r2SCAN gives Sc₂Co₃Al₉ in Cmcm, #63 a σ_abs/V for a small spherical nanoparticle in water at λ = 400–700 nm of 10 μm²/μm³ and a σ_abs/V for a small spherical nanoparticle in water at λ = 700–1350 nm of 3.9 μm²/μm³.

r2SCAN+rVV10 gives C₁₆H₈Cl₃Cu₂N₄S₄Se₄ in P-1, #2 a σ_abs/V for a small spherical nanoparticle in water at λ = 400–700 nm of 6.7 μm²/μm³ and a σ_abs/V for a small spherical nanoparticle in water at λ = 700–1350 nm of 2.6 μm²/μm³.

r2SCAN gives La₆NiSn₂ in Fm-3m, #225 a σ_abs/V for a small spherical nanoparticle in water at λ = 400–700 nm of 17 μm²/μm³ and a σ_abs/V for a small spherical nanoparticle in water at λ = 700–1350 nm of 5.9 μm²/μm³.

r2SCAN gives MgPt₂Zn in P4/mmm, #123 a σ_abs/V for a small spherical nanoparticle in water at λ = 400–700 nm of 19 μm²/μm³ and a σ_abs/V for a small spherical nanoparticle in water at λ = 700–1350 nm of 5.8 μm²/μm³.

r2SCAN+rVV10 gives BaGaSbF in P4/nmm a σ_abs/V for a small spherical nanoparticle in water at λ = 400–700 nm of 13 μm²/μm³ and a σ_abs/V for a small spherical nanoparticle in water at λ = 700–1350 nm of 9.8 μm²/μm³.

r2SCAN gives Ca₂InSbN in P4/mmm, #123 a σ_abs/V for a small spherical nanoparticle in water at λ = 400–700 nm of 12 μm²/μm³ and a σ_abs/V for a small spherical nanoparticle in water at λ = 700–1350 nm of 8.0 μm²/μm³.

r2SCAN gives Ca₃Mg₂Ni₇ in R-3m, #166 a σ_abs/V for a small spherical nanoparticle in water at λ = 400–700 nm of 22 μm²/μm³ and a σ_abs/V for a small spherical nanoparticle in water at λ = 700–1350 nm of 5.0 μm²/μm³.

r2SCAN predicts that ScZnAl in P6₃/mmc, #194 has a σ_abs/V for a small spherical nanoparticle in water at λ = 400–700 nm of 18 μm²/μm³ and a σ_abs/V for a small spherical nanoparticle in water at λ = 700–1350 nm of 6.4 μm²/μm³.

r2SCAN gives HfPt7 in I4/mmm a σ_abs/V for a small spherical nanoparticle in water at λ = 400–700 nm of 14 μm²/μm³ and a σ_abs/V for a small spherical nanoparticle in water at λ = 700–1350 nm of 3.2 μm²/μm³.

r2SCAN gives Ti3SiC2 in P63/mmc a σ_abs/V for a small spherical nanoparticle in water at λ = 400–700 nm of 13 μm²/μm³ and a σ_abs/V for a small spherical nanoparticle in water at λ = 700–1350 nm of 4.5 μm²/μm³.

r2SCAN predicts that YZrNi₂P₂ in P6₃/mmc, #194 has a σ_abs/V for a small spherical nanoparticle in water at λ = 400–700 nm of 14 μm²/μm³ and a σ_abs/V for a small spherical nanoparticle in water at λ = 700–1350 nm of 6.1 μm²/μm³.

r2SCAN gives Y₂FeB₁₀ in Pbam, #55 a σ_abs/V for a small spherical nanoparticle in water at λ = 400–700 nm of 10 μm²/μm³ and a σ_abs/V for a small spherical nanoparticle in water at λ = 700–1350 nm of 5.7 μm²/μm³.